Calculated properties

GeSn (Sn fraction 0.0625)/Ge (substrate: Si$_{0.25}$Ge$_{0.75}$(001)) by HSE06 + spin-orbit coupling -> conduction band step from Ge$_{0.9375}$Sn$_{0.0625}$ to Ge 0.0569 eV, valence band step from Ge to Ge$_{0.9375}$Sn$_{0.0625}$ 0.126 eV, computed band gap E$_g$ of Ge$_{0.9375}$Sn$_{0.0625}$ 0.521 eV, computed band gap E$_g$ of Ge 0.704 eV
InAlAs (In fraction 0.5)/GaAsSb (Sb fraction 0.5) (substrate: InP(001)) by HSE06 + spin-orbit coupling -> conduction band step from In$_{0.5}$Al$_{0.5}$As to GaAs$_{0.5}$Sb$_{0.5}$ -0.0216 eV, valence band step from GaAs$_{0.5}$Sb$_{0.5}$ to In$_{0.5}$Al$_{0.5}$As -0.667 eV, computed band gap E$_g$ of In$_{0.5}$Al$_{0.5}$As 1.43 eV, computed band gap E$_g$ of GaAs$_{0.5}$Sb$_{0.5}$ 0.741 eV
Al0.1875Ga0.8125N/In0.125Al0.875N on Al0.1875Ga0.8125N(0001) by HSE06 + spin-orbit coupling -> conduction band step from Al$_{0.1875}$Ga$_{0.8125}$N to In$_{0.125}$Al$_{0.875}$N 0.436 eV, computed band gap E$_g$ of Al$_{0.1875}$Ga$_{0.8125}$N 3.60 eV, computed band gap E$_g$ of In$_{0.125}$Al$_{0.875}$N 4.38 eV
InGaAs (In fraction 0.875)/In$_{0.3125}$Al$_{0.4375}$Ga$_{0.25}$As$_{0.5}$Sb$_{0.5}$ (substrate: In$_{0.375}$Al$_{0.625}$As(001)) by HSE06 + spin-orbit coupling -> conduction band step from In$_{0.875}$Ga$_{0.125}$As to In$_{0.3125}$Al$_{0.4375}$Ga$_{0.25}$As$_{0.5}$Sb$_{0.5}$ 0.966 eV, valence band step from In$_{0.3125}$Al$_{0.4375}$Ga$_{0.25}$As$_{0.5}$Sb$_{0.5}$ to In$_{0.875}$Ga$_{0.125}$As -0.219 eV, computed band gap E$_g$ of In$_{0.875}$Ga$_{0.125}$As 0.376 eV, computed band gap E$_g$ of In$_{0.3125}$Al$_{0.4375}$Ga$_{0.25}$As$_{0.5}$Sb$_{0.5}$ 1.12 eV
GaAs0.6875Sb0.3125/AlAs0.9375Sb0.0625 on AlAs0.875Sb0.125(001) by HSE06 + spin-orbit coupling -> conduction band step from GaAs$_{0.6875}$Sb$_{0.3125}$ to AlAs$_{0.9375}$Sb$_{0.0625}$ 0.117 eV, valence band step from AlAs$_{0.9375}$Sb$_{0.0625}$ to GaAs$_{0.6875}$Sb$_{0.3125}$ 0.833 eV, computed band gap E$_g$ of GaAs$_{0.6875}$Sb$_{0.3125}$ 0.862 eV, computed band gap E$_g$ of AlAs$_{0.9375}$Sb$_{0.0625}$ 1.81 eV
GaSb/In0.375Al0.625As0.8125Sb0.1875 on GaSb(001) by HSE06 + spin-orbit coupling -> conduction band step from GaSb to In$_{0.375}$Al$_{0.625}$As$_{0.8125}$Sb$_{0.1875}$ -0.151 eV, valence band step from In$_{0.375}$Al$_{0.625}$As$_{0.8125}$Sb$_{0.1875}$ to GaSb 0.588 eV, computed band gap E$_g$ of GaSb 0.589 eV, computed band gap E$_g$ of In$_{0.375}$Al$_{0.625}$As$_{0.8125}$Sb$_{0.1875}$ 1.03 eV
InGaAs (In fraction 0.9375)/AlAsSb (Sb fraction 0.8125) (substrate: In$_{0.875}$Al$_{0.125}$As(001)) by HSE06 + spin-orbit coupling -> conduction band step from In$_{0.9375}$Ga$_{0.0625}$As to AlAs$_{0.1875}$Sb$_{0.8125}$ 1.26 eV, valence band step from AlAs$_{0.1875}$Sb$_{0.8125}$ to In$_{0.9375}$Ga$_{0.0625}$As -0.132 eV, computed band gap E$_g$ of In$_{0.9375}$Ga$_{0.0625}$As 0.322 eV, computed band gap E$_g$ of AlAs$_{0.1875}$Sb$_{0.8125}$ 1.45 eV
In$_{0.25}$Ga$_{0.75}$As$_{0.4375}$P$_{0.5625}$/InAlP (In fraction 0.125) (substrate: GaAs(001)) by HSE06 + spin-orbit coupling -> conduction band step from In$_{0.25}$Ga$_{0.75}$As$_{0.4375}$P$_{0.5625}$ to In$_{0.125}$Al$_{0.875}$P -0.251 eV, valence band step from In$_{0.125}$Al$_{0.875}$P to In$_{0.25}$Ga$_{0.75}$As$_{0.4375}$P$_{0.5625}$ 0.602 eV, computed band gap E$_g$ of In$_{0.25}$Ga$_{0.75}$As$_{0.4375}$P$_{0.5625}$ 1.60 eV, computed band gap E$_g$ of In$_{0.125}$Al$_{0.875}$P 1.95 eV